α-Al2O3 (R-3c), interstitial Mo, charge +2, spin 1, about S6 symmetry, nucleus: O with 4 Al at 1.81 to 1.98 Å, 4.47 Å from the atom with the most spin, mean of 6 alike / r²SCAN on HSE06 geometries (remark: in a test radical the isotropic part was over 25% off the all-electron value) / isotropic ¹⁷O HFCC: -0.30 MHz / A<sub>dip</sub>(¹⁷O) (A∥ = A<sub>iso</sub> + 2A_dip): -0.17 MHz
isolated Ta adatom on clean β-Si<sub>3</sub>N<sub>4</sub>(0001), no reaction with the surface / HSE06+D3(BJ)//r²SCAN+rVV10 (remark: the same calculation in r2SCAN+rVV10 missed its lab check; the intact adatom is only metastable; the surface is metastable, as it has a lower form) / adatom binding energy E<sub>b</sub>, free-atom reference (positive = bound): 8.21 eV
OH-terminated α-cristobalite SiO<sub>2</sub>(101) bearing 4.9 single Si–OH groups per square nanometer, I atom (bonded to Ta; one of 5 alike) of intact adsorbed TaI5, coverage 0.61 × 10¹⁴ cm⁻² / PBEsol ΔSCF on r²SCAN+rVV10 geometries (remark: its lab check passed, but had no case like this) / I 3d5/2 BE (vs. E<sub>vac</sub> of the adsorbate-free surface, one-point calibration to experiment): 625.27 eV
amorphous In-Ga-Zn oxide (In:Ga:Zn = 1:1:4), O atom (bonded to 1 Ga and 3 Zn; 2.79 Å from the defect) at an O vacancy with one H 2.9 Å away (charge -1; as H on metal; the missing O was bonded to 4 Zn; the metals nearest to the vacant site are Zn at 1.1 Å, Zn at 1.6 Å, Zn at 2.2 Å, Zn at 3.2 Å and Zn at 3.3 Å) / LAK on r²SCAN geometries (remark: such values missed their lab check; a learned potential made the glass; metals trap two of the electrons, and in HSE06 such forms are almost never as stable as charge +1; includes a lasting rearrangement of the glass) / ¹⁷O QCC (C_Q): -0.91 MHz
4H-SiC (P63mc) with Se on 6.25% of the C sites (3.0×10²¹ cm⁻³), periodic array of neutral dopants, site beside 4 Si (hexagonal), at the undoped r2SCAN lattice, site symmetry 3m, no spin-orbit coupling / r2SCAN (remark: not checked against measurements; the structure may be peculiar to so small a cell; another form is close in energy, and other methods may prefer it; the conduction band edge is ill-defined) / shift on doping of the fourth-lowest level into which the conduction band edge splits: 0.323 eV / relative spectral weight of the fourth-lowest level of the split CB edge: 25 %
GaN (space group P63mc) doped with 1.2×10²¹ cm⁻³ Ti (2.78% of the Ga sublattice), periodic array of neutral dopants, at the undoped r2SCAN lattice, a competing form, site symmetry 3m / r2SCAN (remark: not checked against measurements) / energy relative to the preferred form with site symmetry m: 0.09 eV / average distance from Ti to its nearest neighbors: 1.984 Å / shortest bond length around Ti: 1.978 Å / maximum nearest-neighbor (NN) distance d<sub>max</sub> of Ti: 2.002 Å / displacement of the Ti atom from its ideal lattice site: 0.03 Å / net magnetisation per impurity atom: 0.79 μB
α-arsenic telluride, Ni<sub>i</sub> center / HSE06 (remark: a lower state may be missing; spin-orbit coupling matters here, and is left out; less sure for a partly filled d or f shell; this method missed its lab check) / E(+/0) - E<sub>VBM</sub>: 0.22 eV / E<sub>CBM</sub> - E(+/0): 0.52 eV
outward diffusion of N at the Al/Ni-terminated NiAl(110) surface, the most weakly bound atom of an adsorbed layer of 5.7 N atoms/nm² (4 per cell), with the others left on the surface, from its most stable site up to 2.15 Å deep to that on the surface / BEEF-vdW + harmonic transition-state theory on rescaled rev-vdW-DF2 geometries and vibrations (remark: not checked against measurements) / decimal logarithm of the rate constant k in reciprocal seconds at 200 °C: 3.0 / decimal logarithm of the rate constant k in reciprocal seconds at 300 °C: 4.7 / decimal logarithm of the rate constant k in reciprocal seconds at 400 °C: 6.0
CH<sub>2</sub>CHO on Pt(111) / rev-vdW-DF2 / Bader net charge Q<sub>ads</sub>: -0.02 e / ΔΦ (after minus before adsorption) at one adsorbate per 1.29 nm²: -0.79 eV / highest harmonic wavenumber of the adsorbate: 2920 cm-1
unsupported (10-10) nanosheet of 6 cation layers taken from the wurtzite polymorph of GaN (P6_3mc), 2×1, bare, 1 Y for Ga per cell (33 Å²), dopants in the topmost cation layer / one-shot HSE06 on r²SCAN+rVV10 orbitals and geometries (remark: the same calculation in r2SCAN+rVV10 missed its lab check) / energy change on moving Y from the middle of the film to this layer (negative if favorable): -1.125 eV per Y
amorphous In-Ga-O with In:Ga = 1:1, Ga atom (bonded to 4 O; 2.67 Å from the defect) at interstitial H (charge +1; as a hydroxyl; nearest metals Ga at 2.3 Å, Ga at 2.4 Å, Ga at 2.7 Å, Ga at 2.8 Å and In at 2.9 Å) / r2SCAN (remark: such values missed their lab check; a learned potential made the glass) / ⁷¹Ga quadrupolar coupling constant C_Q: -22.0 MHz / asymmetry parameter η of the electric field gradient tensor: 0.28
SiH3Cl adsorbed on Si-terminated Mo3Si(110) precovered with 17.7 F per nm², 1.35 nm² cell / rev-vdW-DF2 (remark: this method missed its lab check on clean surfaces; the surface itself rearranges; it binds differently on the clean surface) / ΔE<sub>ads</sub> relative to the clean surface (positive = weaker adsorption): 1.31 eV
gas-phase dissociation Ir(iPr-amd)(C2H4) → Ir(iPr-amd) + C2H4, iPr-amd: N,N'-diisopropylacetamidinato / B2GP-PLYP-D3(BJ)//ωB97X-D3(BJ) (remark: not checked against measurements) / energy required to break the bond at T = 0 K: 2.64 eV
Zr at the (11-22)[1-100] symmetric tilt grain boundary in hcp Ru, substituting for Ru 1.2 Å from the boundary plane, one solute atom per 0.95 nm² / r2SCAN (remark: this method missed its lab check) / E<sub>seg</sub> relative to a substitutional site in bulk Ru (negative if bound): -0.29 eV
InGaZnO4 (P2/m), Li on Zn's site next to interstitial F, Ga and Zn ordered in rows, charge +1, spin 3/2, about C1 symmetry, nucleus: Li with 1 F at 1.87 Å and 3 O at 1.94 to 2.22 Å, part of the defect, 2.41 Å from the atom with the most spin / PBEsol on HSE06 geometries / isotropic hyperfine constant a(⁷Li): -0.34 MHz / lithium-7 axial hyperfine parameter (A∥ − a<sub>iso</sub>)/2: 0.53 MHz / quadrupole coupling constant χ(⁷Li): -0.22 MHz / net spin within the atom's Voronoi cell: 0.003 electrons
amorphous Ga-Zn-O with Ga:Zn = 1:2, 11 non-hydroxyl O atoms (those within 4 Å of the defect) at interstitial H (charge -1; as a hydroxyl; nearest metals Zn at 2.4 Å, Zn at 2.4 Å, Ga at 2.5 Å, Zn at 2.9 Å and Zn at 3.1 Å) / r2SCAN (remark: not checked against measurements; a learned potential made the glass; metals trap two of the electrons, and in HSE06 such forms are almost never as stable as charge +1; includes a lasting rearrangement of the glass; without the cell's charged background, about 0.2 eV higher per unit of positive charge) / mean O 1s binding energy shift in the initial-state approximation, relative to the same atoms without the defect: 0.05 eV
HZO (HfZrO<sub>4</sub>) (Pc), H<sub>i</sub>-Y<sub>Zr</sub> complex, polar orthorhombic phase, Hf and Zr in alternate (001) planes, charge -1, spin 1/2, about C1 symmetry, nucleus: H with 1 O at 1.01 Å, 2 Hf at 2.40 to 2.41 Å, 1 Zr at 2.50 Å and 1 Y at 2.69 Å, part of the defect, 2.5 Å from the atom with the most spin / r²SCAN on HSE06 geometries (remark: this charge is never the stable one) / A<sub>iso</sub>(¹H): 29.2 MHz / ¹H anisotropic hyperfine constant b (A∥ = a + 2b): 19.6 MHz / net spin within the atom's Voronoi cell: 0.205 electrons
reaction MoH2Cp2* → MoHCp2* + H* on Mo(110) precovered with 10.3 CO per nm², 1.75 nm² surface supercell / harmonic transition-state theory on r²SCAN+rVV10//rev-vdW-DF2 (remark: the same calculation in rev-vdW-DF2 missed its lab check on clean surfaces' barriers; any barrier to entering the layer is left out; may be too fast, as any rise to the separated fragments isn't counted) / log10 of the reactive sticking probability at 300 °C, assuming no blocking by the layer: 0.0
β-silicon carbide, Mn<sub>Si</sub> center, net spin moment: 3 μB for charge 0, 4 μB for charge -1 / HSE06 / ΔQ (0/-1): 0.81 amu^½ Å / largest single-atom relaxation between charge states 0 and -1: 0.07 Å
amorphous In-Ga-O with In:Ga = 2:1, In atom (with a share of the trapped electrons; neighbours O at 2.08, 2.15, 2.27 and 2.33 Å; nearest metal In at 2.83 Å; 1.94 Å from the defect) at an O vacancy (charge 0; the missing O was bonded to 2 In and 1 Ga; nearest metals In at 1.7 Å, In at 1.9 Å, Ga at 2.0 Å, In at 3.6 Å and In at 3.8 Å) / HSE06 on r²SCAN geometries (remark: such values missed their lab check, which had only other elements; a learned potential made the glass) / C_Q (e²qQ/h) of ¹¹⁵In: -280 MHz / asymmetry parameter η of the electric field gradient tensor: 0.55
gaseous GaMe2(nBu), name: butyldimethylgallium / binary-encounter-Bethe (BEB) theory on G0W0 levels//ωB97X-D3(BJ) (remark: not checked against measurements) / total ionisation cross section σ<sub>ion</sub> for 70 eV electrons: 21.9 Å² / total ionisation cross section σ<sub>ion</sub> for 100 eV electrons: 21.2 Å² / total ionisation cross section σ<sub>ion</sub> for 200 eV electrons: 16.8 Å² / total ionisation cross section σ<sub>ion</sub> for 500 eV electrons: 10.0 Å² / total ionisation cross section σ<sub>ion</sub> for 1000 eV electrons: 6.15 Å²
Ga<sub>7</sub>AlAs<sub>8</sub> (F-43m), La<sub>Ga</sub> center, atomically ordered alloy, substitution at the 4a Wyckoff site, 4 neighbouring As atoms, average site–As distance 2.46 Å / r2SCAN / closest lanthanum–arsenic distance, charge state 0: 2.77 Å / off-center distance of the La dopant, charge state 0: 1.12 Å
Langmuir–Hinshelwood step between Rh(hfac)* and H* forming Rh* and Hhfac* on Rh(100), Hhfac: hexafluoroacetylacetone (enol), hfac: hexafluoroacetylacetonate / harmonic transition-state theory on optB88-vdW//rev-vdW-DF2 (remark: the same calculation in rev-vdW-DF2 missed its lab check on barriers; a bond is so stretched that an adsorbate may be little more than its pieces) / log10 of the forward rate coefficient in s⁻¹ per surface site at 200 °C, for unit coverages of the reactants: 1.2 / log10 of the forward rate coefficient in s⁻¹ per surface site at 300 °C, for unit coverages of the reactants: 3.4 / log10 of the forward rate coefficient in s⁻¹ per surface site at 400 °C, for unit coverages of the reactants: 4.9
Ru<sub>2</sub>Si (Pnma), freestanding NW (wire axis ∥ [001], D = 0.58 nm), 15-atom Ru<sub>10</sub>Si<sub>5</sub> repeat unit / r2SCAN / bond deficit of the ideal cut normalised to the bulk bond count (r<sub>cut</sub> = 2.94 Å): 44 % / fraction of undercoordinated atoms in the ideal bulk-cut structure: 100 %
amorphous Ga-Zn-O with Ga:Zn = 5:1, O atom (neighbours Ga at 1.90 Å (which has 4 O), Ga at 1.94 Å (4 O), Zn at 2.00 Å (4 O), Zn at 2.22 Å (4 O); 2.38 Å from the defect) at an O vacancy with one H 2.4 Å away (charge -1; as H on metal; the missing O was bonded to 3 Ga; the metals nearest to the vacant site are Ga at 1.5 Å, Ga at 1.7 Å, Ga at 2.1 Å, Ga at 3.1 Å and Zn at 3.4 Å) / r2SCAN (remark: not checked against measurements; a learned potential made the glass; metals trap two of the electrons; without the cell's charged background, about 0.2 eV higher per unit of positive charge; with the core hole its sign may differ) / initial-state chemical shift of the O 1s binding energy from its mean in the defect-free film: -0.27 eV / ΔE<sub>B</sub>(O 1s, initial state) with respect to the same site in the defect-free cell: -0.47 eV
magnesium oxide (MgO), Ti<sub>Mg</sub>-Na<sub>Mg</sub> complex, charge 0, spin 1/2, about Cs symmetry, nucleus: Mg with 6 O at 2.08 to 2.13 Å, 2.98 Å from the atom with the most spin, mean of 2 alike / PBEsol on HSE06 geometries (remark: the isotropic part lacks core polarization) / ²⁵Mg Fermi contact term a<sub>iso</sub>: -0.97 MHz / ²⁵Mg axial hyperfine parameter b (A∥ = a + 2b): -0.18 MHz
amorphous indium gallium zinc oxide with an atomic ratio of In:Ga:Zn = 3:1:1, In atom (bonded to 4 O at 2.05 to 2.10 Å), pristine, quenched model 5 / HSE06 on r²SCAN geometries (remark: such values missed their lab check, which had only other elements; a learned potential made the glass) / C_Q (e²qQ/h) of ¹¹⁵In: 239 MHz
Zr-substituted wurtzite AlN (cation-site fraction 6.25%) with compensating cation vacancies (cation-site fraction 2.08%), (0001) thin film, in-plane biaxial strain -1%, one Al<sub>44</sub>Zr<sub>3</sub>N<sub>48</sub> quasirandom supercell, homogeneous ferroelectric switching along the path through the planar h-BN-like configuration / LDA (remark: the same calculation in r2SCAN+rVV10 missed its lab check; real films switch at far lower fields) / forward intrinsic coercive field (maximum-slope estimate from the switching path): 33.0 MV/cm / backward-switching intrinsic E<sub>c</sub>, from the steepest gradient of the energy–polarization path: 33.0 MV/cm
β-gallium oxide (C2/m), Mg<sub>Ga</sub>-Ca<sub>Ga</sub> complex, global-minimum configuration found for each charge state / HSEsol (remark: the pair may not be bound; not checked against measurements) / E(-/2-) - E<sub>VBM</sub>: 1.08 eV / pressure coefficient of the energy separation from the VBM up to the (-1/-2) level: -2 meV/GPa / pressure coefficient of the depth of the (-1/-2) charge transition level below the conduction band edge: 46 meV/GPa
CHCHN_ad → HCN_ad + CH_ad on NiSi(010) (Ni/Si-term., b < a < c) / optB88-vdW//rev-vdW-DF2 (remark: the same calculation in rev-vdW-DF2 missed its lab check; the barrier may be too low, as DFT didn't follow the whole path) / activation energy (E<sub>a</sub>) relative to the adsorbed reactant state: 1.31 eV
amorphous indium gallium zinc oxide with an atomic ratio of In:Ga:Zn = 1:3:2, Ga atom (bonded to 4 O at 1.82 to 1.86 Å), pristine, quenched model 6 / r2SCAN (remark: such values missed their lab check; a learned potential made the glass) / ⁷¹Ga quadrupolar coupling constant C_Q: 23.0 MHz / asymmetry parameter η of the electric field gradient tensor: 0.38
otherwise bare GaP(110), reaction H* → H(g) (desorption of a radical) at a surface Ga atom, nothing adsorbed on one neighboring P, simulation cell of 1.25 nm² / RPBE//r²SCAN+rVV10 (remark: not checked against measurements) / desorption energy: 1.33 eV